DFT results

With r2SCAN+rVV10, we obtain for an inhibitor layer of iodoethane (bound by EtI → C2H4* + I* + ½ H2) on bare (110) face of tungsten (lateral cell area: 1.48 nm²) (remark: this method missed its lab check on layers' densities and losses; the first product reacted further) a saturation coverage (until sites run out or further molecules gain over 1.7 eV less than the first) of 2.7 molecules per nm².

With transition-state theory on HSE06-D3(BJ)//r2SCAN+rVV10, we obtain for the reaction [C2H3O2]* + Mo(PhEt)2 → [C2H3O2]Mo(PhEt)* + PhEt (Mo(PhEt)2 = bis(ethylbenzene)molybdenum) at a full inhibitor layer of acetic acid (bound by AcOH + NH2* → C2H3O2* + NH3; 4.3 per nm²) on a-Si₃N₄ with an areal density of 4.3 per nm² for NH₂ and 4.3 per nm² for NH (in-plane cell area 1.16 nm², pressure of the gas 10 Pa) (remark: not checked against measurements; from a constrained structure, not a true saddle; its edge-sharing tetrahedra may be unusually reactive; one patch of a glass that a learned potential made; the slab has a lower form; the top may be a constrained point on the way into the layer; with estimated vibrations) a log10 of the reverse rate constant in s⁻¹ (250 °C) of 6.2 and a log10 of the reaction probability per collision (250 °C) of -24.3.

With HSE06, we obtain for a complex of an O interstitial and Al at the Zn position in monoclinic InGaZnO₄ (P2/m, monoclinic) (Ga and Zn ordered in rows, charge 0, spin 1/2, about C1 symmetry, nucleus: Zn with 5 O at 2.00 to 2.22 Å, 2.38 Å from the atom with the most spin) (remark: this charge is never the stable one) a quadrupole coupling eQVzz/h of ⁶⁷Zn of -9.56 MHz, a field-gradient asymmetry η of 0.80, a net spin on the atom (in its Voronoi cell) of 0.011 electrons, a net s spin on the atom (in its PAW sphere) of -0.002 electrons and a net d spin on the atom (in its PAW sphere) of 0.010 electrons.

Calculations on Co migration by the vacancy mechanism in Au (Fm-3m) (path: the lowest for long-range travel, on Au's site, paired with a vacancy of Au) with r²SCAN (remark: a rival form or path lies close; the same calculation in PBEsol missed its lab check) yield a lowest principal value of the saddle's elastic dipole less the ground state's orientation average (positive if it expands the crystal) of 1.4 eV, a middle principal value of the saddle's elastic dipole less the ground state's orientation average (positive if it expands the crystal) of 2.0 eV and a highest principal value of the saddle's elastic dipole less the ground state's orientation average (positive if it expands the crystal) of 5.7 eV.

Calculations on CH₃ adlayer on Si-terminated NbSi₂(101̄2) (simulation cell of 1.53 nm² in the surface plane) with rev-vdW-DF2 (remark: the surface itself rearranges; may be far too high, as forms that rebuild the surface were set aside) yield a work function (9.8 per nm²) of 3.54 eV and a mean Bader charge per adsorbate (9.8 per nm²) of -0.67 e.

With ωB97X-D3(BJ), we obtain for the gas-phase reaction SiCl(CH3)3 + SiF(OH)(OSiH3)2 → Si(CH3)3(OSiF(OSiH3)2) + HCl (second reactant: a molecular model of a silanol beside a fluoride; surface modeled: silica) a reaction entropy at 298 K and 1 bar of -43.4 J/(mol K) and a zero-point contribution to the reaction enthalpy of -7.8 kJ/mol.

With ωB97M-V without VV10//ωB97X-D3(BJ), we obtain for gaseous N2F2 (name: difluorodiazene) a dipole moment of 0.07 D and a mean static electronic polarizability of 3.26 Å³.

Calculations on the reaction Ru(cymene)(tmm)* → Ru(cymene)* + tmm* on Ru(0001) precovered with 10.1 H per nm² (1.59 nm² cell, cymene: p-cymene, tmm: trimethylenemethane) with RPBE//rev-vdW-DF2 (remark: the search may have missed a lower arrangement of the layer; the path may rise further; any barrier to entering the layer is left out; only an estimate, as no saddle converged; the top lies below the separated reactants or products) yield an energy of the transition state relative to the gas-phase reactant of 0.59 eV.

With r2SCAN+rVV10, we obtain for SiH₂Cl₂ adsorbate on a substrate-free WSe₂ monolayer (molecular adsorption, coverage 0.66 nm⁻²) (remark: not checked against measurements) an adsorption energy (negative if bound) of -0.32 eV.

With a collision-limit estimate on ωB97M(2)//PBE0-D3(BJ) with Lindemann falloff, we obtain for the gas-phase reaction SiCl3OCH(CH3)2 → SiCl3OCHCH3 + CH3 (remark: not checked against measurements) a log10 of an upper bound on the rate constant in s⁻¹ (300 °C, in 100 Pa of N2) of -14.8.

With PBEsol ΔSCF on r2SCAN+rVV10 geometries, we obtain for a C atom (bonded to H, 2 C and Ir; one of 6 alike) of intact adsorbed (1,3-cyclohexadiene)(methylcyclopentadienyl)iridium on bare Ir(111) (coverage 0.98 per nm²) (remark: not checked against measurements; partly dissociated, with a bond stretched by over 18%) a core-level C 1s binding-energy shift (relative to C bonded to H, 2 C and Ir in gaseous Ir(MeCp)(chd), 1.44, 1.52 and 2.13 Å from its heavy neighbours, after adding the adsorbate-free surface's work function) of 0.61 eV.

With RPBE//rev-vdW-DF2, we obtain for Si₂H₆* dissociation to 2 SiH₃* on the Mo(110) surface covered with 2.7 N(CH₃)₂ per nm² (simulation cell of 1.12 nm² in the surface plane) (remark: only an estimate, as no saddle converged; a reactant or product has no intact minimum) a reverse activation barrier from the separately adsorbed products of 3.43 eV and an energy of the transition state relative to the gas-phase reactant of 0.15 eV.

Calculations on ZrO₂ in the tetragonal P42/nmc phase (polar-phase (011) in-plane lattice, ε∥ = +2%, this phase in its lowest-energy epitaxial orientation) with r2SCAN+rVV10 yield a density of 5.895 g/cm³ and an effective polar phonon frequency of 153 cm-1.

With r2SCAN+rVV10, we obtain for the reaction Si-CH3 + H2O → Si-OH + CH4 of one molecule with one Si-CH3 bond in Si₃₆N₂₂C₂₈H₅₄ model of a-SiCN:H at 39 at% H (saddle-point configuration for scission of one 1.87 Å bond selected as typical, 2 N and 2 C on the attacked Si, 3 H and 1 Si on the outgoing C, whose other bonds start at 110°, 111° and 113° to it) (remark: the glass is a bond-switching model) a Bader charge of the attacked Si of 2.93 e, a Bader charge of the leaving C of -0.57 e, a Bader charge of the molecule's O of -1.33 e and a Bader charge of the transferred H of 0.40 e.

With HSE06 on r2SCAN geometries, we obtain for a hydroxyl's H at interstitial H (charge +1) in amorphous In-Ga-O with In:Ga = 3:1 (remark: such values missed their lab check, which had only other elements; a learned potential made the glass; some sites aren't minima in HSE06; some sites include a lasting rearrangement of the glass) a size of the quadrupole coupling C_Q of ²H (mean over 16 sites) of 0.233 MHz, a size of the quadrupole coupling C_Q of ²H (lowest of 16 sites) of 0.141 MHz, a size of the quadrupole coupling C_Q of ²H (highest of 16 sites) of 0.289 MHz, a scatter (1σ) of the size of the quadrupole coupling C_Q of ²H (over 16 sites) of 0.041 MHz, a size of the quadrupole coupling C_Q of ²H (mean over the 4 sites where its O is bonded to 2 In and 1 Ga) of 0.216 MHz and a size of the quadrupole coupling C_Q of ²H (mean over the 9 sites where its O is bonded to 3 In) of 0.231 MHz.

With harmonic transition-state theory on optB88-vdW//rev-vdW-DF2, we obtain for C₂H₆* ⟶ C₂H₅* + H* at the Si-terminated (011) facet of IrSi (lattice constants b < a < c) (remark: the same calculation in rev-vdW-DF2 missed its lab check on barriers) a log10 of the forward rate constant in s⁻¹ (200 °C) of 0.3, a log10 of the forward rate constant in s⁻¹ (300 °C) of 2.2, a log10 of the forward rate constant in s⁻¹ (400 °C) of 3.5, a log10 of the backward rate constant in s⁻¹ (300 °C, per site at unit coverages) of 0.2 and a log10 of the reaction probability per collision from the gas (300 °C) of -9.2.

With r2SCAN+rVV10, we obtain for tetragonal HfO₂ (P42/nmc) whose cation sites are 12.5% Gd and 6.25% Ce and whose O sites are 3.12% vacant for charge compensation (fully relaxed Hf₂₆Gd₄Ce₂O₆₂ supercell, one special quasi-random structure) (remark: not checked against measurements; the tetragonal cell is distorted, and is tetragonal only on average) a Hill bulk modulus of 205 GPa and a Hill shear modulus of 75 GPa.

Calculations on interstitial S in diamond-cubic Ge (Fd-3m) (in the lowest form on its migration path) with HSE06 (remark: the same calculation in r2SCAN missed its lab check) yield a relaxation volume (charge 0) of 23.7 Å³.

Calculations on Ir at the Hf position in monoclinic HfO₂ (overall spin moment 1 μB when the defect charge is -2, 0 μB when it is -3) with HISS (remark: one charge is never the lowest (negative U); the host also self-traps holes; such values missed their lab check) yield an emission width at 0 K (hole capture at charge -3) of 0.46 eV.

With transition-state theory on r2SCAN+rVV10, we obtain for C6H6 adsorbed on bare (111) face of copper (in-plane cell area 0.88 nm², pressure of the gas 10 Pa) a log10 of the equilibrium fractional coverage by the intact molecule, ignoring reactions (250 °C) of -3.7.

With harmonic transition-state theory on rev-vdW-DF2, we obtain for the dissociation step *Co(CH₂CHCH₂)(CO) → *Co(CH₂CHCH₂) + *CO on the (110) facet of CoAl terminated by both Al and Co (remark: this method missed its lab check on barriers; the program warned about an electronic state) a log10 of the forward rate constant in s⁻¹ (200 °C) of 10.1, a log10 of the forward rate constant in s⁻¹ (300 °C) of 10.7, a log10 of the forward rate constant in s⁻¹ (400 °C) of 11.1 and a log10 of the backward rate constant in s⁻¹ (300 °C, per site at unit coverages) of 6.7.

Calculations on the reaction Al(CH3)F2* → Al(CH3)F* + F* on Al-terminated γ-TiAl(110) with optB88-vdW//rev-vdW-DF2 (remark: the same calculation in rev-vdW-DF2 missed its lab check) yield an activation barrier from the adsorbed reactant of 0.63 eV and an energy of the transition state relative to the gas-phase reactant of -1.29 eV.

With rev-vdW-DF2 with HSE06 band edges, we obtain for B on O's site in rutile SnO2 (P42/mnm) (with the pure elements as reservoirs) (remark: not checked against measurements) a formation energy with Fermi level in mid gap of -0.09 eV and a most stable charge with Fermi level in mid gap of 3 e.

Calculations on the reaction 3 [AlH(CH3)2]2(g) + 1/2 [ScI3]2(g) → Al3Sc(s) + 3 AlI(g) + 3 H2(g) + 12 CH3(g) with ωB97M-V with measured sublimation enthalpies and rev-vdW-DF2's formation energy of the solid (remark: this method missed its lab check) yield a reaction enthalpy at 298 K of 27.24 eV.